* InAlSb2 [R3m], (11-20) surface, 9.1 Å film: DFT (PBE) ionization potential 4.7 eV
* orthorhombic ordered Zr0.25Hf0.75O2 [Cmmm, No. 65], (010)-oriented surface, 6.9 Å thick film: DFT (PBE) ionization potential 7.5 eV